Calculated properties

low-density amorphous InGaZnO4 (5.53 g/cm³), Zn atom (bonded to 4 O; to 5 O without the defect; 2.60 Å from the defect) at interstitial H (charge +1; as a hydroxyl; nearest metals In at 2.5 Å, Zn at 2.6 Å, In at 2.6 Å, Zn at 2.7 Å and Ga at 2.9 Å)
functional: r2SCAN
remark: not checked against measurements; a learned potential made the glass; includes a lasting rearrangement of the glass; without the cell's charged background, about 0.2 eV higher per unit of positive charge; with the core hole its sign may differ
initial-state Zn 1s binding-energy shift (relative to its element's mean in the defect-free film): 0.23 eV
initial-state Zn 1s binding-energy shift (relative to the same atom without the defect): 0.15 eV